DFT results

* LiYNiSi [F-43m, cubic]: PBEsol me* 0.73 mₑ
* ZrSn2S2Se4 [P3m1, trigonal]: TASK me* 0.52 mₑ
* InGa4P5 [Imm2, orthorhombic]: PBEsol (remark: doubtful) me* 0.10 mₑ
* K2Ba2BiSb [P-4m2, tetragonal], 1/1 superlattice: TASK (remark: doubtful) me* 1.27 mₑ
* Rb2AuAs [Cmcm, orthorhombic]: AK13 me* 0.52 mₑ
* Ag2SrGeCl6 [R3, rhombohedral]: r2SCAN me* 1.11 mₑ
* Sn3NO4F3 [R3]: HSE06 me* 1.82 mₑ
* KAcPH [P4/nmm, tetragonal]: r2SCAN me* 0.89 mₑ
* FrMnBr3 [P6_3/mmc, hexagonal]: r²SCAN+rVV10 (remark: not the ground state) me* 1.38 mₑ
* Mg2CdZn3S6 [P3m1, trigonal]: N12 me* 0.26 mₑ
* AgBTe2 [I-42d, tetragonal]: r²SCAN+rVV10 me* 0.39 mₑ
* Mg2AsH [R-3m]: PBEsol me* 0.40 mₑ
* CaSnO2S [P4mm, tetragonal]: r2SCAN me* 0.20 mₑ
* HgZn3SSe3 [Cm, monoclinic]: r2SCAN me* 0.10 mₑ
* SrAg2GeS2Se2 [C2, monoclinic]: r2SCAN me* 0.24 mₑ
* Y3AlSb4 [R3m]: BLYP me* 0.10 mₑ
* In2GaAl2N5 [I-4m2, tetragonal]: r2SCAN me* 0.17 mₑ
* Ba4Ag2AsP [P2/m, monoclinic]: PBEsol (remark: doubtful) me* 0.28 mₑ
* CaSnTeO6 [P312, trigonal]: r2SCAN me* 0.43 mₑ
* Y2B2O4SeS [Cm]: LDA me* 1.54 mₑ
* Sr3Sc4O9 [R-3m, rhombohedral]: LDA me* 0.59 mₑ
* Al6BP7 [R3m, rhombohedral]: PBEsol me* 0.22 mₑ
* Sr9PN5 [Cm, monoclinic]: BLYP me* 0.26 mₑ
* MgBeZn2Te4 [P3m1, trigonal]: r²SCAN+D3(BJ)-ATM (remark: doubtful) me* 0.18 mₑ
* Y4In2O9 [Cm, monoclinic]: LDA me* 0.35 mₑ
* Li2TiI6 [R-3, rhombohedral]: r²SCAN+D3(BJ) (remark: doubtful) me* 1.86 mₑ
* NaLiCdTiO4 [I-4]: MS-PBEl me* 0.66 mₑ
* AuSbO2 [P21/m]: OFR2 me* 0.56 mₑ
* Na2Ca2SbBi [P4mm]: AK13 me* 0.90 mₑ
* InPS2Se2 [P1, triclinic]: PBEsol (remark: doubtful) me* 1.13 mₑ
* KSeO2H [P2_1/m, monoclinic]: LDA (remark: doubtful) me* 1.26 mₑ
* SnZrI5Cl [P1, triclinic]: HSE06 me* 0.49 mₑ